At the optB88-vdW//r2SCAN+rVV10 level, the reaction RuO4 → RuO3* + O* at a full inhibitor layer of methanethiol (bound by MeSH → CH3S* + ½ H2; 6.2 per nm²) on pristine TiN(100) (in-plane cell area 1.78 nm²) (remark: not checked against measurements; from a constrained structure, not a true saddle; includes a rearrangement of the surface) shows a transition-state energy (relative to the separated reactants) of -4.58 eV and a shift of the transition-state energy by the inhibitor (inhibited less uninhibited surface, each at its best site) of 1.48 eV.